Computed values

compound  case  method  remark  result
clean silicon (111) surface with a 2×2 array of adatoms  reaction GeH3SiH3(g) → GeH3* + SiH3* (dissociative adsorption; GeH3 goes to the Si adatom and SiH3 to the Si rest atom) at an adatom and the nearest rest atom (bare Si and bare Si), 1.54 nm² cell  HSE06-D3(BJ)//r2SCAN+rVV10  r2SCAN+rVV10 missed its lab check on barriers  activation energy from the adsorbed state 0.45 eV; relative energy of the transition state (zero = separated reactants) -0.10 eV; reverse activation barrier Ea(rev) 2.35 eV; maximum uphill energy along the reaction pathway, from any state to any later one 0.45 eV
amorphous In-Ga-Zn oxide (In:Ga:Zn = 1:3:6)  O atom (bonded to 1 In, 2 Ga and 1 Zn; 2.83 Å from the defect) at an O vacancy holding two H (charge 0; as two H on metals; the missing O was bonded to 2 Ga and 1 Zn; nearest metals Ga at 1.8 Å, Ga at 1.9 Å, Zn at 2.5 Å, Ga at 2.6 Å and Zn at 3.2 Å)  r2SCAN  not checked against measurements; a learned potential made the glass; with the core hole its sign may differ  O 1s binding energy shift in the initial-state approximation, relative to the O mean in the pristine film -0.11 eV; initial-state ΔBE(O 1s) vs. the same atom without the defect 0.08 eV
hydroxylated monoclinic HfO2(-111), with 2.3 terminal OH, 2.3 bridging OH and 2.3 H2O per nm²  reaction O-H* + BCl3 → O-BCl2* + HCl (first ligand exchange), 1.31 nm² cell  r2SCAN+rVV10  not checked against measurements; includes a rearrangement of the surface; other bonds change too  E(pre-reaction complex) − E(surface) − E(gas-phase reactant) -2.21 eV
α-cristobalite SiO2(101) with 4.9 single silanols per nm²  band of the bend of OH bonded to Hf and Si (mixed with the Si-O stretch of OH bonded to Si; bend of OH bonded to Si; the higher in wavenumber of 2 such; 2 modes per cell) at the reacting site before the step Hf-O-H* + AlMe3 → Hf-O-AlMe2* + CH4 (earlier: HfCl4 binds at O-H and loses Cl as HCl, then H2O replaces the grafted group's Cl with OH, releasing HCl (three times)), 1.6 nm² cell  rev-vdW-DF2  not checked against measurements  infrared band strength per cell for out-of-plane polarisation 20 km/mol